Calculated properties

Task: estimate the DFT (r2SCAN) result for Sc4RhGa12 (Im-3m, #229) (remark: metallic, and in good metals electrons carry most of the heat).
Answer: electronic thermal conductivity by Wiedemann Franz at 300 K 32 W/(m K), bulk over shear modulus 1.79, longitudinal sound speed 5.10 km/s, transverse sound speed 2.89 km/s, mean sound speed 3.21 km/s, Debye temperature 373 K and minimum lattice thermal conductivity 0.92 W/(m K)

Q: What does DFT (r2SCAN) give for BaZn2AlGe (Imm2, #44) (remark: metallic, and in good metals electrons carry most of the heat)?
A: The electronic thermal conductivity by Wiedemann Franz at 300 K is 25 W/(m K), the bulk over shear modulus is 1.40, the longitudinal sound speed is 4.43 km/s, the transverse sound speed is 2.68 km/s, the mean sound speed is 2.97 km/s, the Debye temperature is 316 K and the minimum lattice thermal conductivity is 0.70 W/(m K).

Q: What does DFT (r2SCAN) give for V4ZnGeC2 (P-6m2) (remark: metallic, and in good metals electrons carry most of the heat)?
A: The electronic thermal conductivity by Wiedemann Franz at 300 K is 13 W/(m K), the bulk over shear modulus is 1.60, the longitudinal sound speed is 7.18 km/s, the transverse sound speed is 4.19 km/s, the mean sound speed is 4.64 km/s, the Debye temperature is 607 K and the minimum lattice thermal conductivity is 1.7 W/(m K).

Q: What does DFT (r2SCAN) give for Zr4Al11Ge (Pmmm, #47) (remark: metallic, and in good metals electrons carry most of the heat)?
A: The electronic thermal conductivity by Wiedemann Franz at 300 K is 40 W/(m K), the bulk over shear modulus is 1.31, the longitudinal sound speed is 7.08 km/s, the transverse sound speed is 4.35 km/s, the mean sound speed is 4.80 km/s, the Debye temperature is 554 K and the minimum lattice thermal conductivity is 1.3 W/(m K).